DFT results

Cl diffusion along the coincidence interface of Rh(111) with two sheets of graphene, matched at 13:16 surface cells, rotated by 13.9°, graphene strained by -1.6% and -1.6% by r²SCAN+rVV10 (remark: the same calculation in r2SCAN missed its lab check; an idealized interface) -> migration barrier of the pair of substitutional Cl and a vacancy on Rh sites (along [-101]) 1.37 eV, migration barrier of the pair of substitutional Cl and a vacancy on Rh sites (along [1-21]) 1.37 eV, migration barrier of the Cl interstitial or interstitialcy (along [-101]) 0.70 eV, migration barrier of the Cl interstitial or interstitialcy (along [1-21]) 0.70 eV